First-principles data

AgCu2Br4 (space group I-4) by PET-OMat-S (machine-learned potential) (remark: without LO-TO splitting) → top zone-centre optical mode 174 cm^-1
Li4Sr3SnSiN6 (space group Cm) by MACE-MPA-0 (machine-learned potential) (remark: without LO-TO splitting) → top zone-centre optical mode 730 cm^-1
Cu2HgGeS2Te2 (space group C2) by PET-OMat-S (machine-learned potential) (remark: without LO-TO splitting) → top zone-centre optical mode 311 cm^-1
B2NP (space group P-4m2), at 4 GPa by DFT (PBEsol) (remark: without LO-TO splitting) → top zone-centre optical mode 926 cm^-1
AuCaBi (space group F-43m) by PBEsol+SOC (remark: without LO-TO splitting) → top zone-centre optical mode 176 cm^-1
KAuS3 (space group C2/c) by r2SCAN meta-GGA (remark: without LO-TO splitting) → top zone-centre optical mode 429 cm^-1
GePtO4 (space group I41md) by r2SCAN meta-GGA (remark: without LO-TO splitting) → top zone-centre optical mode 841 cm^-1
LaRhTe (space group F-43m) by r2SCAN meta-GGA (remark: without LO-TO splitting) → top zone-centre optical mode 152 cm^-1
CdZn2Se3 (space group P31m) by r2SCAN meta-GGA (remark: without LO-TO splitting) → top zone-centre optical mode 221 cm^-1
ZnIn2Se4 (zinc indium selenide) (space group P-42m), +2% (001) biaxial strain, out-of-plane dimension fixed by PET-OMat-S (machine-learned potential) (remark: without LO-TO splitting) → top zone-centre optical mode 194 cm^-1
Sc6TeSe12 (space group R-3) by DFT (PBEsol) (remark: without LO-TO splitting) → top zone-centre optical mode 246 cm^-1
RuAl2 (space group Fm-3m) by HSE06 hybrid DFT (remark: without LO-TO splitting) → top zone-centre optical mode 330 cm^-1